DFT results

PW91 predicts that neutral interstitial B in rhombohedral ScTaC2 in R-3m (28 atoms per supercell) has a N(E) within ~0.4 eV of EF of 0.197 states/eV per atom.

PBE+D3(BJ) predicts that the (11-20) surface of RbKCl2 in R-3m (11.3 Å film) has a valence band maximum below the vacuum level of 5.70 eV.

DFT-PBEsol predicts that rocksalt zinc monoxide in Fm-3m has an εs of 25.4. Measurements on ZnO (P63mc) find a static permittivity of 8.8 (298 K).

SevenNet-0 (machine-learned potential) predicts that monoclinic Cd2In2AlGaO8 in C2/m has a ΔEf of -1.75 eV/atom.

DFT-PBE predicts that monoclinic Gd2LuScO6 in P2_1/c has a cell volume per atom of 13.4 Å3/atom.

DFT (LDA) predicts that the cubic TaMnIrAl(110) surface in F-43m (thickness t = 8.5 Å) (remark: doubtful) has a WF of 4.88 eV.

HSE06@PBE predicts that the rhombohedral ordered Ge0.25Si0.75(11-20) surface in R3m (H-passivated thin film, t = 5.8 Å) has a valence band maximum below the vacuum level of 5.16 eV.

DFT-PBEsol gives trigonal HfVN2 in P3m1 (biaxially strained by +2.4% in the (0001) plane) a unit-cell parameter a of 3.004 Å and a c lattice constant of 5.232 Å.

DFT-PBEsol predicts that the trigonal Si2CGe(11-20) surface in P3m1 (thickness t = 7.0 Å) has a mean nearest-neighbour distance of 1.995 Å, a distance between the top and bottom atomic planes of the slab of 6.552 Å and a shortest interatomic distance d_min of 1.802 Å.

PW91 predicts that Zn replacing Li (6-fold site) in rhombohedral Li2TiMoO6 in R3 (25% Zn-doped) (remark: doubtful) has a total spin magnetic moment of the cell of 1 μB and a largest single-site spin moment (m_max) of 0.498 μB.

DFT-PBEsol gives orthorhombic dicesium telluride in Pnma a cell volume per atom of 49.9 Å3/atom.

DFT (r2SCAN) gives a neutral Sc-site vacancy in trigonal ScInAlN3 in P3m1 (24 atoms per supercell) (remark: doubtful) a total spin magnetic moment of the cell of 2.953 μB.